First-principles data

- low-cristobalite SiO2(101) carrying 4.9 single silanol (≡Si–OH) sites per nm², etch step (*O)2SiF2 + CH3F(g) → (*O)SiF3 + *OCH3 (CH3F breaking the Si-O back bond; once the site has reacted with 1 HF), 1.63 nm² supercell: r2SCAN+rVV10 (remark: not checked against measurements) adsorption energy ΔE_ads of the unreacted species (more negative = more strongly bound) -0.47 eV, energy change on forming the product from the separated reactants -0.34 eV